According to r²SCAN, the CuGaSeS (010) surface [Cc] (terminated by GaSeS over Cu) has an E_surf of 0.5 J m⁻².
According to r2SCAN+U, a disordered solid solution of Ti₀.₆₅V₀.₃₅O₂ [Pnma] has a V/N of 11 A^3/atom.